First-principles data

| crystal | symmetry | system | theory | remark | result |
|---|---|---|---|---|---|
| orthorhombic dipotassium triselenide | Cmc2_1 | under biaxial strain of -1% in the (010) plane | CHGNet 0.3.0 (machine-learned potential) | doubtful: it relaxed to a cell whose proportions differ from the given one's by over 8% | E(ε) − E(0) 0.148 meV per atom; mean in-plane stress σ∥ (positive = tensile) -0.053 GPa |
| ZnHg4S5 | I-4m2 | - | PBEsol | - | ρ 7.111 g cm⁻³; average distance from each atom to its closest neighbor 2.482 Å; length of lattice vector a 4.060 Å; lattice parameter c 29.13 Å; avg. NN distance at the Zn site (4 neighbors) 2.358 Å |
| monoclinic Y2SiGeO7 | Cm | -1% [010] uniaxial strain | r2SCAN | - | longest center-to-vertex distance in the Y coordination polyhedron 2.335 Å; average lateral strain 0.315 % |
| trigonal TaMoSe3Te | P3m1 | - | vdW-DF-cx | - | calculated band gap 0.00 eV |
| monoclinic CoNiGeSi | P2_1 | +2% biaxial (001) strain at constant perpendicular cell length | PBE | - | average distance from each atom to its closest neighbor 2.387 Å; shortest Ge nearest-neighbour distance 2.405 Å; longest center-to-vertex distance in the Ge coordination polyhedron 2.945 Å |
| BiSbS3 | - | 2D sheet, biaxial in-plane strain ε = +1.6% | LDA | doubtful | ionization energy 6.11 eV |
| monoclinic Ni3Sn2Bi2 | C2/m | under biaxial strain of -2% in the (010) plane | r2SCAN | doubtful: the k-mesh, or the interpolation on it, may be too coarse | density of electronic states g(E) within roughly 0.2 eV on either side of the Fermi level 0.412 states/eV per atom |
| orthorhombic butter of arsenic | P2_12_12_1 | -2% [001] uniaxial strain | r²SCAN+D3(BJ) | - | E(ε) − E(0) 0.812 meV per atom; uniaxial stress (tension positive) -0.375 GPa |
| YB3O6 | Ibam | -1.2% biaxial strain in the (100) plane | r²SCAN+SOC | - | reciprocal of the direction-averaged inverse hole effective mass 2.354 m0; E(ε) − E(0) 3.849 meV per atom; mean in-plane stress σ∥ (positive = tensile) -5.359 GPa |
| cubic Li3NbS4 | P-43m | - | PBE | - | ν_VRH 0.257; longitudinal wave speed cL in a polycrystal 3.419 km s⁻¹; transverse elastic wave velocity in the polycrystal 1.955 km s⁻¹; elastic Debye temperature θD 211.8 K |
| tetragonal Cd3SeTe2 | I-4m2 | - | HSE06 | - | calculated lowest direct band-gap energy E_dir 1.212 eV |
| rhombohedral LuGaO3 | R3c | - | PBE | without LO-TO splitting | highest optical phonon frequency at Γ 611 cm⁻¹ |
| trigonal ZrSeTe | P3m1 | - | optB88-vdW | doubtful | density of electronic states g(E) within roughly 0.2 eV on either side of the Fermi level 0.246 states/eV per atom |
| cubic AsTe | Fm-3m | +1.6% [111] uniaxial strain | PBE | - | volume per atom 26.0 Å³ per atom |
| rhombohedral ordered AlAs0.75Sb0.25 | R3m | under biaxial strain of +2% in the (0001) plane | PBE | - | relative change in the (0001) interplanar spacing -0.948 % |
| rhombohedral Sn2Si3CGe4 | R3m | +3% biaxial (0001) strain at constant perpendicular cell length | PBE | - | density of electronic states g(E) within roughly 0.2 eV on either side of the Fermi level 0.089 states/eV per atom; E(ε) − E(0) 19.75 meV per atom; mean in-plane stress σ∥ (positive = tensile) 4.478 GPa |